When the reaction MoOCl4 → MoOCl3* + Cl* (opening one of the surface's Si-Si bonds) on Si(110), with one H on each top Si atom (1.25 nm² cell) is calculated with r2SCAN+rVV10 (remark: this method missed its lab check on barriers; a higher saddle may lie on the way; a spin crossing wasn't calculated; an approximate top, which may be no true saddle; its electronic state is in doubt), the apparent barrier (transition state vs. separated reactants) is 1.06 eV.
When the reaction O-H* + Hf(OiPr)4 → O-Hf(OiPr)3* + iPrOH (Hf(OiPr)4 = tetraisopropoxohafnium) at a full inhibitor layer of aniline (bound by aniline + OH* → C6H6N* + H2O; 4.2 per nm²) on non-crystalline HfO2 with 6.7 surface OH groups per square nanometer (1.19 nm² periodic slab model) is calculated with optB88-vdW//r2SCAN+rVV10 (remark: not checked against measurements; a surface atom is drawn up, over an unknown barrier; an unconfirmed saddle; one patch of a glass that a learned potential made), the apparent barrier (transition state vs. separated reactants) is 0.18 eV and the TS energy on the inhibited surface relative to that on the uninhibited surface, each at its best site is 2.77 eV.
When the reaction HfCl4 → HfCl3* + Cl* at a full inhibitor layer of (dimethylamino)dimethyl(3,3,3-trifluoropropyl)silane (bound by SiMe2(C2H4CF3)(NMe2) → SiC6H13NF3* + CH3*; 1.3 per nm²) on W (110), bare (1.48 nm² periodic slab model) is calculated with rev-vdW-DF2//r2SCAN+rVV10 (remark: not checked against measurements; the inhibitors move aside, over an unknown barrier), the apparent barrier (transition state vs. separated reactants) is -1.46 eV, the activation energy from the adsorbed state is 0.11 eV, the TS energy on the inhibited surface relative to that on the uninhibited surface, each at its best site is 1.16 eV and the ΔE_rxn (separated reactants → adsorbed products) is -1.59 eV.
When the reaction Si(OH)(OtBu)3 → C12H27O4Si* + H* (by O-H scission; Si(OH)(OtBu)3 = tris(tert-butoxy)(hydroxy)silane) at a full inhibitor layer of aniline (bound by aniline → C6H6N* + ½ H2; 1.9 per nm²) on Ru (0001), bare (1.57 nm² periodic slab model) is calculated with rev-vdW-DF2//r2SCAN+rVV10 (remark: not checked against measurements), the apparent barrier (transition state vs. separated reactants) is -0.45 eV, the activation energy from the adsorbed state is 0.92 eV, the TS energy on the inhibited surface relative to that on the uninhibited surface, each at its best site is 0.42 eV and the ΔE_rxn (separated reactants → adsorbed products) is -1.23 eV.
We ran optB88-vdW//r2SCAN+rVV10 on the reaction Ru(tmm)(CO)3 → Ru(tmm)(CO)2* + CO (Ru(tmm)(CO)3 = tricarbonyl(trimethylenemethane)ruthenium) at a full inhibitor layer of 1,3-diisopropylimidazol-2-ylidene (bound by IiPr + H* → C9H17N2*; 0.7 per nm²) on non-crystalline SiO2 with 4.1 surface OH groups per square nanometer (1.45 nm² periodic slab model) (remark: not checked against measurements; an unconfirmed saddle; one patch of a glass that a learned potential made; the slab has a lower form) and found that its apparent barrier (transition state vs. separated reactants) is 0.86 eV, its activation energy from the adsorbed state is 1.73 eV and its TS energy on the inhibited surface relative to that on the uninhibited surface, each at its best site is 0.15 eV.
When the reaction MoCl5 → MoCl3* + Cl* + Cl* (in which further bonds part too) on hydroxylated (0001) surface of wurtzite ZnO with 5.6 bridging OH groups per nm² (1.08 nm² periodic slab model) is calculated with optB88-vdW//r2SCAN+rVV10 (remark: r2SCAN+rVV10 missed its lab check on barriers; a lower path may exist; other bonds change too; the polar slab has an unscreened field), the apparent barrier (transition state vs. separated reactants) is -3.98 eV.
We ran rev-vdW-DF2//r2SCAN+rVV10 on the reaction C4H10O3P* + H2 → BuPO3H2 + H* at a full inhibitor layer of butylphosphonic acid (bound by BuPO3H2 → PC4H10O3* + ½ H2; 5.4 per nm²) on Co (0001), bare (1.47 nm² periodic slab model) (remark: r2SCAN+rVV10 missed its lab check on layers' densities and losses) and found that its apparent barrier (transition state vs. separated reactants) is 0.88 eV, its largest local barrier along the path, from an on-path minimum is 0.71 eV, its ΔE_rxn (separated reactants → adsorbed products) is 0.28 eV, its ΔEr for non-interacting reactants going to non-interacting products is 1.23 eV and its desorption energy of the gaseous by-product is 0.95 eV.
We ran rev-vdW-DF2//r2SCAN+rVV10 on the reaction MoCl5 → MoCl4* + Cl* at a full inhibitor layer of hexanethiol (bound by HexSH → C6H13S* + ½ H2; 5.9 per nm²) on Mo (110), bare (1.54 nm² periodic slab model) (remark: not checked against measurements; the inhibitors move aside, over an unknown barrier; the top may be a constrained point on the way into the layer) and found that its apparent barrier (transition state vs. separated reactants) is 1.60 eV.
When the reaction Ru(chd)(CO)3 → Ru(CO)3* + chd* (Ru(chd)(CO)3 = tricarbonyl(1,3-cyclohexadiene)ruthenium) at a full inhibitor layer of butanethiol (bound by BuSH → C4H9S* + ½ H2; 6.1 per nm²) on bare Cu(111) (1.48 nm² cell) is calculated with r2SCAN+rVV10 (remark: not checked against measurements; a surface atom is drawn up, over an unknown barrier; its electronic state is in doubt; the top may be a constrained point on the way into the layer), the apparent barrier (transition state vs. separated reactants) is 3.54 eV and the TS energy on the inhibited surface relative to that on the uninhibited surface, each at its best site is 4.62 eV.
We ran rev-vdW-DF2//r2SCAN+rVV10 on the reaction Ru(cymene)(chd) → Ru(cymene)* + chd* (Ru(cymene)(chd) = (1,3-cyclohexadiene)(p-cymene)ruthenium) at a full inhibitor layer of acetic acid (bound by AcOH → C2H3O2* + ½ H2; 5.6 per nm²), less one molecule per cell, on clean (100) surface of TiN (1.78 nm² periodic slab model) (remark: not checked against measurements; from a constrained structure, not a true saddle) and found that its apparent barrier (transition state vs. separated reactants) is 4.65 eV and its activation energy from the adsorbed state is 5.52 eV.
We ran r2SCAN+rVV10 on the reaction HfCl4 → HfCl3* + Cl* at a full inhibitor layer of butanethiol (bound by BuSH + OH* → C4H9S* + H2O; 5.2 per nm²) on non-crystalline InGaZnO4 with 6.9 surface OH groups per square nanometer (1.16 nm² periodic slab model) (remark: not checked against measurements; a surface atom is drawn up, over an unknown barrier; one patch of a glass that a learned potential made; the slab has a lower form; the top may be a constrained point on the way into the layer) and found that its apparent barrier (transition state vs. separated reactants) is 0.41 eV and its TS energy on the inhibited surface relative to that on the uninhibited surface, each at its best site is 2.25 eV.
When the reaction [C4H10O3P]* + Ru(tmm)(CO)3 → [C4H10O3P]Ru(tmm)(CO)2* + CO (Ru(tmm)(CO)3 = tricarbonyl(trimethylenemethane)ruthenium) at a full inhibitor layer of butylphosphonic acid (bound by BuPO3H2 → PC4H10O3* + ½ H2; 4.8 per nm²), less one molecule per cell, on Pt (111), bare (1.67 nm² periodic slab model) is calculated with optB88-vdW//r2SCAN+rVV10 (remark: not checked against measurements; from a constrained structure, not a true saddle; the reference layer relaxed to a lower form), the apparent barrier (transition state vs. separated reactants) is 0.96 eV and the activation energy from the adsorbed state is 1.86 eV.
When the reaction O-H* + Mo(C6H6)2 → O-Mo(C6H6)(C6H6·H)* on wurtzite CoO(0001) with 5.7 bridging OH per nm² (a model of native cobalt oxide) (1.40 nm² periodic slab model) is calculated with HSE06-D3(BJ)//r2SCAN+rVV10 (remark: r2SCAN+rVV10 missed its lab check on barriers; a lower path may exist; a structure isn't fully relaxed), the apparent barrier (transition state vs. separated reactants) is 1.06 eV.
We ran r2SCAN+rVV10 on the reaction Si-H* + MoF6 → Si-F* + MoHF5 on β-Si3N4(0001) surface terminated with 6.0 Si-H and 6.0 NH groups per nm² (1.50 nm² periodic slab model) (remark: this method missed its lab check on barriers) and found that its apparent barrier (transition state vs. separated reactants) is 0.30 eV.
We ran r2SCAN+rVV10 on the reaction HfCl4 → HfCl3* + Cl* at a full inhibitor layer of butanethiol (bound by BuSH → C4H9S* + ½ H2; 7.0 per nm²) on bare Rh(111) (0.99 nm² cell) (remark: not checked against measurements; a surface atom is drawn up, over an unknown barrier; r2SCAN+rVV10's magnetism here may be an artefact; the top may be a constrained point on the way into the layer) and found that its apparent barrier (transition state vs. separated reactants) is 5.31 eV and its TS energy on the inhibited surface relative to that on the uninhibited surface, each at its best site is 7.78 eV.